Simulation summary

We ran r2SCAN on KSmHP3O10 (P-1) (remark: without LO-TO splitting) and found that its top optical phonon is 2799 cm-1.
When Ba2CaWO6 (barium calcium tungsten oxide) (I4/m, #87) is calculated with r2SCAN, the nearest neighbours (W–O) is 1.93 Å, the nearest neighbours (Ca–O) is 2.29 Å and the nearest neighbours (Ba–O) is 2.82 Å.
When CoSb3 (cobalt triantimonide) (Im-3, #204) is calculated with r2SCAN, the highest polar longitudinal frequency is 282 cm-1.
When V7S8 (P-1, #2) is calculated with r2SCAN, the volume is 16 Å³/atom.
When BaGaF5 (P2_12_12_1, #19) (300 K) is calculated with r2SCAN, the lattice thermal conductivity is 1.2 W/(m K), the isotopically pure lattice thermal conductivity is 1.3 W/(m K), the lattice thermal conductivity in 100 nm grains is 1.1 W/(m K), the lattice thermal diffusivity is 0.49 mm²/s, the isochoric heat capacity is 2.54 MJ/(m³ K) and the heat capacity weighted anharmonic linewidth percent of frequency is 4.0.
When SrIn2Te2Se2 (Cccm, #66) is calculated with HSE06, the electronic permittivity is 6.76, the refractive index is 2.60, the birefringence is 0.522, the reflectance below the gap is 0.198 and the electronic polarisability is 35.9 Å³ per formula unit.
When n-type conduction in defect chalcopyrite mercury indium selenide is calculated with HSE06 + spin-orbit coupling, the Seebeck coefficient at 600 K (doping 1e+18 per cm³) is -329 μV/K, the Seebeck coefficient at 600 K (doping 1e+19 per cm³) is -151 μV/K and the Seebeck coefficient at 600 K (doping 1e+20 per cm³) is -47 μV/K.
We ran r2SCAN on SrTa2O6 (strontium metatantalate) (C2/m, #12) and found that its mean on site force constant (Sr) is 111 N/m, its mean on site force constant (Ta) is 618 N/m and its mean on site force constant (O) is 246 N/m.
We ran r2SCAN on GaAlAsP (R3m) (at 600 K) and found that its frequency below which heat is carried (50%) is 66 cm-1 and its frequency below which heat is carried (90%) is 128 cm-1.
When GdScS3 (Pnma) is calculated with HSE06, the electronic permittivity is 6.75, the refractive index is 2.60, the birefringence is 0.071, the reflectance below the gap is 0.197 and the electronic polarisability is 16.9 Å³ per formula unit.
When Li4FeN2 (lithium nitridoferrate(II)) (P-1, #2) is calculated with r2SCAN, the rms displacement at 298 K (N, a) is 0.110 Å, the rms displacement at 298 K (N, b) is 0.110 Å and the rms displacement at 298 K (N, c) is 0.088 Å.
When BiO2 (dibismuth tetroxide) (I4_1/amd, #141) is calculated with r2SCAN (remark: has imaginary modes; may be too low, without LO-TO splitting), the highest phonon frequency is 494 cm-1.
We ran r2SCAN on La2GeO4(CO3) (P-1, #2) and found that its percent change of axes for 1 percent of volume (a) is 0.35, its percent change of axes for 1 percent of volume (b) is 0.32 and its percent change of axes for 1 percent of volume (c) is 0.28.
When ordered Na2AgAs0.5P0.5 (Amm2, #38) is calculated with r2SCAN, the rms displacement along one axis at 298 K (Na) is 0.159 Å, the rms displacement along one axis at 298 K (Ag) is 0.124 Å, the rms displacement along one axis at 298 K (As) is 0.115 Å and the rms displacement along one axis at 298 K (P) is 0.118 Å.
We ran r2SCAN+rVV10 and r2SCAN on BiO(IO3) (bismuthyl iodate) (Pca2_1, #29) and found that its largest longitudinal e is 2.65 C/m², its largest longitudinal d is 21.3 pC/N, its largest shear d is 33.2 pC/N, its size of hydrostatic d is 23.3 pC/N, its largest longitudinal g is 60.2 mV m/N and its largest thickness coupling k2 is 14.1 %.
When PtSe2O5 (C2/c, #15) is calculated with r2SCAN+rVV10, the mean phonon frequency (Pt) is 137 cm-1, the mean phonon frequency (Se) is 256 cm-1 and the mean phonon frequency (O) is 456 cm-1.
We ran r2SCAN + spin-orbit coupling on n-type conduction in HfTi2Ni2Pd2As4 (Pm, #6) (remark: The undoped crystal's own electrons and holes change the coefficient by 10 μV/K or more up to 10²¹ per cm³ at 300 K, up to 10²¹ at 600 K and up to 10²¹ at 900 K, and the second set's often at heavier doping and lower temperature too. Those values, of which some even have their sign reversed, hang on the overlap, and on giving electrons and holes the same relaxation time. r2SCAN can close a real gap. HSE06 gives these bands no gap) and found that its Seebeck coefficient at 900 K (doping 1e+18 per cm³) is 7 μV/K, its Seebeck coefficient at 900 K (doping 1e+19 per cm³) is 6 μV/K, its Seebeck coefficient at 900 K (doping 1e+20 per cm³) is 3 μV/K and its Seebeck coefficient at 900 K (doping 1e+21 per cm³) is -32 μV/K.
We ran r2SCAN + spin-orbit coupling on valence-band holes in chalcopyrite cadmium tin diphosphide (remark: The undoped crystal's own electrons and holes change the coefficient by 10 μV/K or more up to 10¹⁸ per cm³ at 900 K, and the second set's often at heavier doping and lower temperature too. Those values hang on the gap, and on giving electrons and holes the same relaxation time. r2SCAN usually makes a gap too narrow. HSE06 gives these bands a gap of 1.24 eV) and found that its Seebeck coefficient at 900 K (doping 1e+18 per cm³) is 614 μV/K, its Seebeck coefficient at 900 K (doping 1e+19 per cm³) is 477 μV/K, its Seebeck coefficient at 900 K (doping 1e+20 per cm³) is 287 μV/K and its Seebeck coefficient at 900 K (doping 1e+21 per cm³) is 125 μV/K.
When CuAsO4 (C2/m, #12) (600 K) is calculated with r2SCAN+rVV10, the median speed (heat carriers along the worst direction) is 1.2 km/s and the median lifetime (heat carriers along the worst direction) is 6.3 ps.
When BaCa2Sb2 (P-3m1) is calculated with r2SCAN+rVV10 and r2SCAN, the strongest infrared line is 175 cm-1, the strongest infrared line's intensity is 560 km/mol, the total infrared intensity is 1049 km/mol and the highest polar longitudinal frequency is 206 cm-1.
We ran r2SCAN+U on Y3FeO6 (Cmc2_1, #36) and found that its isochoric specific heat at 298 K is 0.472 J/(g K).
We ran r2SCAN+U on CaCrP2O7 (P-1) (at 600 K) and found that its median free path (heat carriers) is 6.0 nm, its median speed (heat carriers) is 3.1 km/s and its median lifetime (heat carriers) is 1.8 ps.
When acetic acid (C2H4O2) (Pna2_1, #33) is calculated with r2SCAN+rVV10, the vibrational free energy (50 K) is 214 meV/atom, the vibrational free energy (100 K) is 212 meV/atom, the vibrational free energy (200 K) is 205 meV/atom, the vibrational free energy (298 K) is 194 meV/atom, the vibrational free energy (600 K) is 139 meV/atom and the vibrational free energy (1000 K) is 31 meV/atom.
We ran r2SCAN on ordered InAs0.25P0.75 (P-43m, #215) and found that its band gap's slope at 300 K is -0.31 meV/K, its band gap's zero point shift is -61 meV, its band gap's shift at 300 K is -122 meV, its band gap's change from 0 to 300 K is -61 meV and its mean electronic permittivity is 10.30.